Simulation summary

formula & space group & case & method & remark & specific surface energy [J m-2] \\
\hline
Al$_6$Cu$_5$(100) slab & Immm & - & r²SCAN & - & 1.02 \\
Co$_8$LaSi$_5$(114) slab & I4/mcm & - & r²SCAN & - & 2.08 \\
N$_4$O$_2$Zr$_5$(131) slab & C2/m & - & r²SCAN & - & 1.31 \\
Ga$_2$O$_4$Sr(10$\bar{1}$) slab & P2$_1$ & - & r²SCAN & - & 1.25 \\
AgErTe$_2$(100) slab & P$\bar{4}$2$_1$m & - & r²SCAN & - & 0.46 \\
N$_4$Ti$_2$Zr(001) slab & Cmcm & differently terminated & r²SCAN & - & 1.96 \\
NbOTi$_3$(100) slab & Pm$\bar{3}$m & - & r²SCAN & - & 1.90 \\
Ga$_2$NaPt$_4$(301) slab & P4$_2$/mnm & - & r²SCAN & - & 1.33 \\
AgAlSe$_4$Sn(100) slab & I$\bar{4}$ & - & r²SCAN+rVV10 & - & 0.68 \\
Cu$_{16}$Gd$_{15}$O$_{48}$Sb(100) slab & Cm & - & r²SCAN & - & 1.30 \\
Ba$_3$In$_2$O$_{16}$P$_4$(010) slab & P2$_1$/c & - & r²SCAN & - & 0.76 \\
orthorhombic Y2TiO5 & Pnma & (010) surface & r²SCAN & - & 1.17 \\
A15 V3As & Pm-3n & (211) surface & GGA-PBEsol & - & 2.51 \\
Ga2V3O8 & P63mc & (10-11) surface & r²SCAN & may be polar & 1.38 \\
N$_2$NbY(10$\bar{1}$0) slab & P6$_3$/mmc & - & r²SCAN & - & 2.07 \\
Dy$_3$O$_{12}$Sb$_5$(411) slab & I$\bar{4}$3m & - & r²SCAN & perhaps lowered by a distortion & 0.94 \\
La$_7$O$_{24}$Sc$_8$Y(120) slab & Cm & - & r²SCAN & - & 1.26 \\
AsCu$_8$(112) slab & I4/mmm & - & r²SCAN & - & 1.33 \\
LaPd$_3$Pt$_2$(010) slab & Cmmm & - & r²SCAN & - & 1.53 \\
Co2AlSi & Fm-3m & (331) surface & r²SCAN & - & 2.23 \\
Cu2InAlSe4 & I-4 & (102) surface & r²SCAN+rVV10 & - & 0.63 \\
PPd$_{12}$Y$_4$(211) slab & Im$\bar{3}$m & - & r²SCAN & - & 1.55 \\
BiScZr$_2$(101) slab & I$\bar{4}$ & - & r²SCAN & - & 1.22 \\
BBeZr(11$\bar{2}$2) slab & P$\bar{6}$m2 & - & r²SCAN & - & 2.76 \\
CSeZr$_2$ MAX phase(10$\bar{1}$1) slab & - & - & GGA-PBEsol & - & 1.97 \\
As$_3$Ge$_2$SbZn$_2$(101) slab & C2 & - & r²SCAN+rVV10 & - & 0.83 \\
GeRhTa(112) slab & Pnma & - & r²SCAN & - & 1.97 \\
Mn$_2$NbNi$_9$(001) slab & P4/mmm & - & r²SCAN & - & 2.34 \\
AuNSc$_3$(010) slab & Imma & - & r²SCAN & - & 1.54 \\
Ge$_4$Zr$_5$(211) slab & P4$_1$2$_1$2 & - & r²SCAN & - & 1.82 \\
Ba$_2$In(101) slab & Pnma & - & r²SCAN & - & 0.44 \\
GeI$_4$Mn(201) slab & C2/m & - & r²SCAN+rVV10 & - & 0.23 \\